Task: estimate the MS0 result for SrNi2Sb2 (space group P4/nmm).
Answer: D(E) averaged from about 0.4 eV below to about 0.4 eV above EF 0.559 states/eV per atom

Q: What does DFT-PBEsol give for intermetallic CoNi14Cu (space group Amm2, orthorhombic)?
A: The D(E) averaged from about 0.4 eV below to about 0.4 eV above EF is 1.476 states/eV per atom, the DOS spin polarization near EF is -65.07 % and the largest on-site spin moment is 1.749 μB.

Task: estimate the GFN1-xTB (tight binding) result for a Sn atom occupying a Si lattice site (Sn_Si) (site 4 of 5) in Ge2Si5C (space group Cm, monoclinic) (1 in 30).
Answer: D(E) averaged from about 0.4 eV below to about 0.4 eV above EF 0.234 states/eV per atom

Task: estimate the DFT-PBEsol result for an As atom occupying a Nb lattice site (As_Nb) in A15 Nb3Ge (space group Pm-3n, cubic) (1 in 24).
Answer: D(E) averaged from about 0.4 eV below to about 0.4 eV above EF 0.863 states/eV per atom

Task: estimate the DFT-PBEsol result for a neutral Ta-on-Nb antisite (Ta_Nb) in intermetallic TaNbW6 (space group P4/mmm, tetragonal) (32-atom cell).
Answer: D(E) averaged from about 0.4 eV below to about 0.4 eV above EF 0.405 states/eV per atom

Q: What does DFT-PBEsol give for intermetallic ZrPd3Hg4 (space group I4/mmm, tetragonal)?
A: The D(E) averaged from about 0.4 eV below to about 0.4 eV above EF is 0.821 states/eV per atom, the Hill-averaged shear modulus GH is 24.80 GPa, the modulus of elasticity (Hill average) is 69.85 GPa, the largest normal-mode wavenumber at the simulation cell's Brillouin-zone center is 200.2 cm^-1, the Poisson's ratio νH in the Hill approximation is 0.408 and the polycrystalline longitudinal sound velocity is 3.405 km s⁻¹.

Task: estimate the OFR2 result for fluorite-type CoSi2 (space group Fm-3m, cubic).
Answer: D(E) averaged from about 0.4 eV below to about 0.4 eV above EF 0.372 states/eV per atom

Task: estimate the MS0 result for a Sc atom occupying an Y lattice site (Sc_Y) in Y2Co3Ge (yttrium cobalt germanide) (space group R-3m, rhombohedral) (1 in 8).
Answer: D(E) averaged from about 0.4 eV below to about 0.4 eV above EF 0.917 states/eV per atom

Task: estimate the BLYP result for ZrIrGa2 (space group Cmcm).
Answer: D(E) averaged from about 0.4 eV below to about 0.4 eV above EF 0.461 states/eV per atom

Task: estimate the DFT-PBEsol result for a Pt atom occupying a Co lattice site (Pt_Co) (site 2 of 2) in intermetallic Co2NiCuAl4 (space group Pmm2, orthorhombic) (1 in 8).
Answer: D(E) averaged from about 0.4 eV below to about 0.4 eV above EF 0.415 states/eV per atom

Task: estimate the DFT-HSE06 result for an As atom occupying a Ge lattice site (As_Ge) (next to 2 Ge and 2 Si) in Sn3Ge4Si5 (space group Pm, monoclinic) (1 in 8).
Answer: D(E) averaged from about 0.4 eV below to about 0.4 eV above EF 0.115 states/eV per atom

Task: estimate the rVV10 result for an In atom occupying a Ga lattice site (In_Ga) (site 1 of 3) in intermetallic Sr2Pd3AuGa4 (space group P-4m2, tetragonal) (1 in 16).
Answer: D(E) averaged from about 0.4 eV below to about 0.4 eV above EF 0.505 states/eV per atom

Q: What does DFT-HSE06 give for a Br atom occupying an O lattice site (Br_O) in CuO (copper oxide) (space group P4_2/mmc, tetragonal) (1 in 16) (remark: doubtful: a missing or small moment may come from starting with too little spin, or none)?
A: The D(E) averaged from about 0.4 eV below to about 0.4 eV above EF is 0.310 states/eV per atom.

Task: estimate the DFT-HSE06 result for a Cu atom occupying a Rh lattice site (Cu_Rh) in intermetallic TaRh2Zn (space group I4/mmm, tetragonal) (1 in 16).
Answer: D(E) averaged from about 0.4 eV below to about 0.4 eV above EF 0.307 states/eV per atom

Task: estimate the rVV10 result for a Ga atom occupying a Pt lattice site (Ga_Pt) (next to 5 S and 1 Se) in Pt4S3Se3Te2 (space group P1, triclinic) (1 in 8).
Answer: D(E) averaged from about 0.4 eV below to about 0.4 eV above EF 0.297 states/eV per atom

Task: estimate the DFT-PBEsol result for a Cr atom occupying a Ru lattice site (Cr_Ru) in intermetallic RuAl6 (space group Cmcm, orthorhombic) (1 in 4).
Answer: D(E) averaged from about 0.4 eV below to about 0.4 eV above EF 0.285 states/eV per atom